According to r2SCAN meta-GGA, BaFeGaO₄ (Cmc2₁, No. 36) has a density ρ of 5.04 g/cm^3, an energy relative to competing phases of 14 meV per atom and a crystal binding energy relative to isolated atoms of 5.29 eV/atom.
At the r2SCAN+rVV10 level, SrCd2Sb2 (P-3m1) shows a density ρ of 6.11 g/cm^3, an energy relative to competing phases of -60 meV per atom and a crystal binding energy relative to isolated atoms of 2.68 eV/atom.
At the r2SCAN+U+rVV10 level, Mn₂O₆SiSn (I4̄2d, No. 122) shows a density ρ of 5.17 g/cm^3 and an energy relative to competing phases of 59 meV per atom.
At the r2SCAN+rVV10 level, MoNi₂Se₅ (P3̄m1, No. 164) shows a density ρ of 6.75 g/cm^3, an energy relative to competing phases of 168 meV per atom, a crystal binding energy relative to isolated atoms of 4.01 eV/atom and an electronic DOS g(EF) of 0.44 per eV per atom.
At the r2SCAN meta-GGA level, PbTiO3 (P2/c) shows a density ρ of 5.90 g/cm^3, an energy relative to competing phases of 52 meV per atom and a crystal binding energy relative to isolated atoms of 5.70 eV/atom. When PbTiO3 (tetragonal, P4mm) is measured, the density is 7.95 g/cm³ (single crystal, 293 K).
At the r2SCAN+rVV10 level, Bi2Sb3P3 (P-1) shows a density ρ of 6.22 g/cm^3, an energy relative to competing phases of 44 meV per atom, a crystal binding energy relative to isolated atoms of 2.98 eV/atom and an electronic DOS g(EF) of 0.06 per eV per atom.
According to r2SCAN+U, RaLaV2O6 (P4/nmm) has a density ρ of 7.50 g/cm^3 and an energy relative to competing phases of 38 meV per atom.
According to r2SCAN+rVV10, Pb₃S (P4/nmm, No. 129) has a density ρ of 9.53 g/cm^3, an energy relative to competing phases of 19 meV per atom, a crystal binding energy relative to isolated atoms of 3.41 eV/atom and an electronic DOS g(EF) of 0.28 per eV per atom.
According to r2SCAN meta-GGA, F₂O₃Si₂ (P321, No. 150) has a density ρ of 2.20 g/cm^3, an energy relative to competing phases of -8 meV per atom and a crystal binding energy relative to isolated atoms of 5.96 eV/atom.
At the r2SCAN meta-GGA level, Ba2Al2Se5 (C2/c) shows a density ρ of 4.31 g/cm^3, an energy relative to competing phases of 32 meV per atom and a crystal binding energy relative to isolated atoms of 4.35 eV/atom.
At the r2SCAN meta-GGA level, Lu3CdN (Pm-3m) shows a density ρ of 10.62 g/cm^3, a crystal binding energy relative to isolated atoms of 4.77 eV/atom and an electronic DOS g(EF) of 0.14 per eV per atom.
According to r2SCAN meta-GGA, Mn3Zn2Ge5 (Cmcm) has a density ρ of 6.29 g/cm^3, an energy relative to competing phases of 48 meV per atom, a crystal binding energy relative to isolated atoms of 3.25 eV/atom and an electronic DOS g(EF) of 0.27 per eV per atom.
According to r2SCAN meta-GGA, NiSi₃ (Cmcm, No. 63) (no spin) has a density ρ of 3.78 g/cm^3, a crystal binding energy relative to isolated atoms of 4.83 eV/atom and an electronic DOS g(EF) of 0.218 per eV per atom.
According to r2SCAN meta-GGA, Ca₉Li₂N₄Ni₂Pd₅ (Pmm2, No. 25) has a density ρ of 4.49 g/cm^3, an energy relative to competing phases of 53 meV per atom, a crystal binding energy relative to isolated atoms of 3.91 eV/atom and an electronic DOS g(EF) of 0.16 per eV per atom.
According to r2SCAN meta-GGA, Li₂MgO₂ (I4̄2d, No. 122) has a density ρ of 2.27 g/cm^3 and a crystal binding energy relative to isolated atoms of 4.31 eV/atom.
According to r2SCAN+rVV10, Cu₂GeNiP₄ (P1, No. 1) has a density ρ of 5.10 g/cm^3, an energy relative to competing phases of 58 meV per atom, a crystal binding energy relative to isolated atoms of 4.12 eV/atom and an electronic DOS g(EF) of 0.17 per eV per atom.